First-principles data

crystal & symmetry & system & functional & surface formation energy [J/m2] \\
\hline
hafnium molybdenum silicide Hf$_2$MoSi$_2$ & P4/mbm & (310) face & r2SCAN meta-GGA & 2.50 \\
RbNaS & P4/nmm & (101) surface & r2SCAN meta-GGA & 0.33 \\